Computed values

Within r2SCAN with a full core hole, an O atom (of a hydroxyl; neighbours Ga at 2.02 Å (which has 5 O), Zn at 2.02 Å (5 O), Ga at 2.08 Å (5 O); H at 0.970 Å; 0.97 Å from the defect) at interstitial H (charge +1; as a hydroxyl; nearest metals Ga at 2.4 Å, Ga at 2.7 Å, Zn at 2.7 Å, Ga at 2.8 Å and Ga at 3.2 Å) in amorphous InGaZnO4 (remark: such values missed their lab check; a learned potential made the glass; includes a lasting rearrangement of the glass) is found to have an O K-edge XAS onset shift vs. the same atom in the defect-free structure of 1.57 eV and a change in oxygen K-edge X-ray absorption centroid energy from that of the same atom without the defect of 0.87 eV.